Relaxed structures from a DFT study of CH3CH2OH adsorbed on Rh(111) precovered with 3.0 PF3 per nm²

They can include metastable forms and reference structures, such as a clean host or a free molecule. Learned potentials proposed many of the starting structures, and made any amorphous part.

A slab (C2F9H6OP3Rh64), relaxed in rev-vdW-DF2 with the first 32 atoms held:
85
Lattice="10.7803 0 0 -5.3901 9.336 0 0 0 25" pbc="T T F"
Rh 0 1.556 6
Rh 2.695 1.556 6
Rh 5.39 1.556 6
Rh 8.085 1.556 6
Rh -1.347 3.89 6
Rh 1.347 3.89 6
Rh 4.043 3.89 6
Rh 6.738 3.89 6
Rh -2.695 6.224 6
Rh 0 6.224 6
Rh 2.695 6.224 6
Rh 5.39 6.224 6
Rh -4.043 8.558 6
Rh -1.348 8.558 6
Rh 1.348 8.558 6
Rh 4.043 8.558 6
Rh 1.347 0.778 8.2
Rh 4.043 0.778 8.2
Rh 6.738 0.778 8.2
Rh 9.433 0.778 8.2
Rh 0 3.112 8.2
Rh 2.695 3.112 8.2
Rh 5.39 3.112 8.2
Rh 8.085 3.112 8.2
Rh -1.347 5.446 8.2
Rh 1.347 5.446 8.2
Rh 4.043 5.446 8.2
Rh 6.738 5.446 8.2
Rh -2.695 7.78 8.2
Rh 0 7.78 8.2
Rh 2.695 7.78 8.2
Rh 5.39 7.78 8.2
Rh 2.698 0.007 10.358
Rh 5.391 0.004 10.374
Rh 8.074 0.002 10.384
Rh 10.766 0.002 10.359
Rh 1.338 2.339 10.36
Rh 4.045 2.341 10.378
Rh 6.742 2.337 10.356
Rh 9.421 2.331 10.376
Rh 0.003 4.67 10.36
Rh 2.692 4.668 10.382
Rh 5.38 4.66 10.378
Rh 8.072 4.67 10.374
Rh -1.361 6.994 10.383
Rh 1.345 7.011 10.379
Rh 4.037 7.009 10.358
Rh 6.733 6.993 10.382
Rh 2.676 1.55 12.518
Rh 5.39 1.56 12.53
Rh 1.346 3.905 12.521
Rh 6.717 3.898 12.507
Rh -0.007 6.218 12.52
Rh 2.69 6.234 12.525
Rh 5.372 6.24 12.523
Rh 4.051 8.545 12.52
Rh -4.057 8.585 12.521
Rh -1.37 8.573 12.514
Rh 0.008 1.55 12.606
Rh 8.07 1.575 12.61
Rh -1.338 3.906 12.568
Rh -2.702 6.234 12.615
Rh 4.033 3.889 12.712
Rh 1.338 8.563 12.709
P -1.247 2.467 14.418
P 3.98 3.788 14.842
O -2.716 6.102 14.82
P 1.234 8.521 14.845
H -3.602 8.658 14.854
H -2.621 5.143 15.015
H 6.013 6.438 15.105
F -0.043 3.101 15.296
F 8.385 3.257 15.319
F 9.419 1.153 15.355
F 3.32 2.548 15.565
C -3.81 6.642 15.625
F 0.142 7.624 15.556
F 6.343 0.513 15.65
F 5.339 3.792 15.655
F 3.253 4.922 15.667
F 2.476 8.018 15.675
C -3.605 8.121 15.827
H -2.649 8.331 16.327
H -4.431 8.538 16.421
H 6.972 6.093 16.58

A slab (C2F9H6OP3Rh64), relaxed in rev-vdW-DF2 with the first 32 atoms held:
85
Lattice="10.7803 0 0 -5.3901 9.336 0 0 0 25" pbc="T T F"
Rh 0 1.556 6
Rh 2.695 1.556 6
Rh 5.39 1.556 6
Rh 8.085 1.556 6
Rh -1.347 3.89 6
Rh 1.347 3.89 6
Rh 4.043 3.89 6
Rh 6.738 3.89 6
Rh -2.695 6.224 6
Rh 0 6.224 6
Rh 2.695 6.224 6
Rh 5.39 6.224 6
Rh -4.043 8.558 6
Rh -1.348 8.558 6
Rh 1.348 8.558 6
Rh 4.043 8.558 6
Rh 1.347 0.778 8.2
Rh 4.043 0.778 8.2
Rh 6.738 0.778 8.2
Rh 9.433 0.778 8.2
Rh 0 3.112 8.2
Rh 2.695 3.112 8.2
Rh 5.39 3.112 8.2
Rh 8.085 3.112 8.2
Rh -1.347 5.446 8.2
Rh 1.347 5.446 8.2
Rh 4.043 5.446 8.2
Rh 6.738 5.446 8.2
Rh -2.695 7.78 8.2
Rh 0 7.78 8.2
Rh 2.695 7.78 8.2
Rh 5.39 7.78 8.2
Rh 2.7 0.004 10.36
Rh 10.773 0.002 10.372
Rh 1.336 2.331 10.383
Rh 4.041 2.341 10.374
Rh 6.735 2.342 10.355
Rh 9.43 2.332 10.38
Rh 0.001 4.677 10.361
Rh 2.695 4.667 10.379
Rh 5.378 4.665 10.375
Rh 8.074 4.684 10.378
Rh -1.358 6.999 10.378
Rh 1.342 7.01 10.382
Rh 4.041 6.999 10.351
Rh 6.732 6.996 10.37
Rh -0.002 9.332 10.381
Rh 2.681 9.334 10.371
Rh 2.686 1.55 12.519
Rh 5.388 1.563 12.523
Rh 8.07 1.573 12.518
Rh -1.354 3.894 12.514
Rh 1.326 3.903 12.527
Rh 6.743 3.884 12.521
Rh -0.003 6.216 12.526
Rh 2.691 6.23 12.524
Rh 5.363 6.24 12.523
Rh -4.054 8.573 12.515
Rh -1.366 8.578 12.524
Rh 4.045 8.552 12.507
Rh -0.007 1.564 12.608
Rh 4.038 3.893 12.706
Rh -2.708 6.235 12.712
Rh 1.346 8.564 12.711
O -0.042 1.341 14.835
P 4.112 3.819 14.834
P -2.824 6.394 14.833
P 1.418 8.571 14.838
H 10.256 0.492 14.911
H 0.586 3.943 15.079
H 9.174 2.695 15.197
F 6.597 6.793 15.544
F 3.535 2.563 15.603
F 5.504 3.878 15.585
F -1.9 7.421 15.607
F 2.779 8.946 15.59
F 5.877 0.204 15.669
C -0.7 2.322 15.706
F 3.381 4.932 15.689
F -2.503 5.133 15.736
F 1.124 7.251 15.656
C 0.276 3.43 16.009
H 1.17 3.041 16.512
H -1.003 1.788 16.62
H -0.202 4.181 16.654

A slab (C2F9H6OP3Rh64), relaxed in rev-vdW-DF2 with the first 32 atoms held:
85
Lattice="10.7803 0 0 -5.3901 9.336 0 0 0 25" pbc="T T F"
Rh 0 1.556 6
Rh 2.695 1.556 6
Rh 5.39 1.556 6
Rh 8.085 1.556 6
Rh -1.347 3.89 6
Rh 1.347 3.89 6
Rh 4.043 3.89 6
Rh 6.738 3.89 6
Rh -2.695 6.224 6
Rh 0 6.224 6
Rh 2.695 6.224 6
Rh 5.39 6.224 6
Rh -4.043 8.558 6
Rh -1.348 8.558 6
Rh 1.348 8.558 6
Rh 4.043 8.558 6
Rh 1.347 0.778 8.2
Rh 4.043 0.778 8.2
Rh 6.738 0.778 8.2
Rh 9.433 0.778 8.2
Rh 0 3.112 8.2
Rh 2.695 3.112 8.2
Rh 5.39 3.112 8.2
Rh 8.085 3.112 8.2
Rh -1.347 5.446 8.2
Rh 1.347 5.446 8.2
Rh 4.043 5.446 8.2
Rh 6.738 5.446 8.2
Rh -2.695 7.78 8.2
Rh 0 7.78 8.2
Rh 2.695 7.78 8.2
Rh 5.39 7.78 8.2
Rh -0.003 0.006 10.356
Rh 8.079 0.007 10.379
Rh 1.333 2.348 10.382
Rh 4.045 2.338 10.362
Rh 6.737 2.336 10.378
Rh 9.423 2.338 10.376
Rh -2.695 4.673 10.359
Rh -0.005 4.678 10.396
Rh 2.679 4.668 10.382
Rh 5.388 4.679 10.376
Rh -1.356 7.01 10.369
Rh 1.349 7.01 10.362
Rh 4.038 7.005 10.375
Rh 6.728 6.996 10.373
Rh -2.702 9.328 10.357
Rh -0.002 9.333 10.365
Rh 2.707 1.534 12.518
Rh 0.006 1.551 12.517
Rh 5.365 1.567 12.526
Rh -1.365 3.901 12.52
Rh 4.04 3.885 12.521
Rh 6.729 3.896 12.526
Rh -2.724 6.214 12.524
Rh 2.681 6.233 12.518
Rh -4.049 8.576 12.515
Rh 1.357 8.568 12.526
Rh 4.04 8.567 12.524
Rh 1.355 3.884 12.61
Rh -0.018 6.242 12.621
Rh -1.36 8.569 12.632
Rh 8.082 1.563 12.705
Rh 5.378 6.235 12.707
P -0.52 7.316 14.526
P 8.09 1.577 14.84
O 1.276 3.853 14.799
P 5.331 6.346 14.837
H 2.407 1.392 14.855
H 3.341 3.714 15.127
H 1.002 4.76 15.067
F -1.861 6.998 15.337
F -0.08 8.616 15.36
F 8.413 0.249 15.634
F 6.784 1.981 15.63
F 9.095 2.522 15.613
C 2.398 3.42 15.627
F 3.938 6.335 15.596
F 0.392 6.37 15.556
F 5.95 7.59 15.587
F 6.028 5.216 15.695
C 2.332 1.927 15.826
H 1.39 1.623 16.304
H 3.18 1.59 16.441
H 2.325 3.964 16.581

A slab (C2F9H6OP3Rh64), relaxed in rev-vdW-DF2 with the first 32 atoms held:
85
Lattice="10.7803 0 0 -5.3901 9.336 0 0 0 25" pbc="T T F"
Rh 0 1.556 6
Rh 2.695 1.556 6
Rh 5.39 1.556 6
Rh 8.085 1.556 6
Rh -1.347 3.89 6
Rh 1.347 3.89 6
Rh 4.043 3.89 6
Rh 6.738 3.89 6
Rh -2.695 6.224 6
Rh 0 6.224 6
Rh 2.695 6.224 6
Rh 5.39 6.224 6
Rh -4.043 8.558 6
Rh -1.348 8.558 6
Rh 1.348 8.558 6
Rh 4.043 8.558 6
Rh 1.347 0.778 8.2
Rh 4.043 0.778 8.2
Rh 6.738 0.778 8.2
Rh 9.433 0.778 8.2
Rh 0 3.112 8.2
Rh 2.695 3.112 8.2
Rh 5.39 3.112 8.2
Rh 8.085 3.112 8.2
Rh -1.347 5.446 8.2
Rh 1.347 5.446 8.2
Rh 4.043 5.446 8.2
Rh 6.738 5.446 8.2
Rh -2.695 7.78 8.2
Rh 0 7.78 8.2
Rh 2.695 7.78 8.2
Rh 5.39 7.78 8.2
Rh -0.001 0.008 10.378
Rh 2.691 0.002 10.358
Rh 5.381 0.011 10.38
Rh 8.08 0.005 10.358
Rh 1.34 2.328 10.373
Rh 4.037 2.331 10.372
Rh 6.733 2.336 10.38
Rh 9.428 2.338 10.382
Rh -0.007 4.67 10.355
Rh 2.69 4.667 10.375
Rh 5.389 4.67 10.357
Rh 8.08 4.672 10.38
Rh -4.043 7.008 10.378
Rh -1.359 7.005 10.377
Rh 1.341 7.007 10.381
Rh 4.038 7.005 10.381
Rh 2.683 1.558 12.526
Rh 8.076 1.556 12.528
Rh -1.351 3.895 12.526
Rh 1.34 3.9 12.511
Rh 4.033 3.901 12.518
Rh 6.723 3.902 12.524
Rh -0.003 6.226 12.521
Rh 5.373 6.228 12.52
Rh -4.05 8.562 12.528
Rh -1.358 8.567 12.524
Rh 1.344 8.562 12.521
Rh 4.026 8.56 12.523
Rh 2.689 6.23 12.597
Rh -0.007 1.56 12.71
Rh 5.38 1.563 12.71
Rh -2.701 6.228 12.71
P 0.009 1.592 14.839
P 5.344 1.674 14.836
O 2.755 6.112 14.811
P -2.71 6.224 14.839
H 3.021 5.179 14.955
H 0.704 5.816 15.137
H 1.361 7.448 15.463
F 0.761 0.457 15.643
F 9.43 1.539 15.647
F 4.003 2.047 15.598
F 6.283 2.695 15.598
F 0.644 2.826 15.613
F -2.022 5.035 15.63
F 6.705 6.227 15.637
C 1.545 6.373 15.591
F -2.012 7.404 15.635
F 5.703 0.398 15.704
C 1.754 5.989 17.037
H 1.944 4.909 17.139
H 2.596 6.544 17.475
H 0.845 6.222 17.61

A slab (C2F9H6OP3Rh64), relaxed in rev-vdW-DF2 with the first 32 atoms held:
85
Lattice="10.7803 0 0 -5.3901 9.336 0 0 0 25" pbc="T T F"
Rh 0 1.556 6
Rh 2.695 1.556 6
Rh 5.39 1.556 6
Rh 8.085 1.556 6
Rh -1.347 3.89 6
Rh 1.347 3.89 6
Rh 4.043 3.89 6
Rh 6.738 3.89 6
Rh -2.695 6.224 6
Rh 0 6.224 6
Rh 2.695 6.224 6
Rh 5.39 6.224 6
Rh -4.043 8.558 6
Rh -1.348 8.558 6
Rh 1.348 8.558 6
Rh 4.043 8.558 6
Rh 1.347 0.778 8.2
Rh 4.043 0.778 8.2
Rh 6.738 0.778 8.2
Rh 9.433 0.778 8.2
Rh 0 3.112 8.2
Rh 2.695 3.112 8.2
Rh 5.39 3.112 8.2
Rh 8.085 3.112 8.2
Rh -1.347 5.446 8.2
Rh 1.347 5.446 8.2
Rh 4.043 5.446 8.2
Rh 6.738 5.446 8.2
Rh -2.695 7.78 8.2
Rh 0 7.78 8.2
Rh 2.695 7.78 8.2
Rh 5.39 7.78 8.2
Rh 2.698 0.007 10.358
Rh 5.391 0.004 10.375
Rh 8.074 0.002 10.384
Rh 10.766 0.002 10.359
Rh 1.338 2.339 10.36
Rh 4.045 2.341 10.378
Rh 6.742 2.336 10.356
Rh 9.421 2.331 10.376
Rh 0.003 4.67 10.36
Rh 2.692 4.667 10.381
Rh 5.379 4.66 10.378
Rh 8.072 4.67 10.374
Rh -1.361 6.994 10.383
Rh 1.344 7.011 10.379
Rh 4.037 7.009 10.358
Rh 6.733 6.994 10.382
Rh 2.676 1.55 12.518
Rh 5.39 1.56 12.53
Rh 1.346 3.905 12.521
Rh 6.717 3.898 12.507
Rh -0.007 6.218 12.52
Rh 2.69 6.233 12.525
Rh 5.372 6.24 12.523
Rh 4.051 8.545 12.52
Rh -4.057 8.585 12.521
Rh -1.37 8.573 12.514
Rh 0.007 1.55 12.606
Rh 8.07 1.575 12.61
Rh -1.338 3.906 12.568
Rh -2.702 6.234 12.615
Rh 4.033 3.889 12.711
Rh 1.339 8.563 12.709
P -1.247 2.467 14.419
P 3.974 3.791 14.841
O -2.715 6.103 14.82
P 1.243 8.515 14.845
H -3.607 8.657 14.85
H -2.619 5.144 15.015
H 6.012 6.436 15.098
F -0.042 3.098 15.296
F 8.385 3.259 15.319
F 9.417 1.154 15.355
F 3.31 2.554 15.564
C -3.813 6.64 15.621
F 0.154 7.616 15.558
F 6.355 0.505 15.655
F 5.331 3.793 15.658
F 3.248 4.928 15.663
F 2.489 8.011 15.668
C -3.612 8.119 15.823
H -2.659 8.333 16.327
H -4.442 8.535 16.414
H 6.967 6.092 16.576
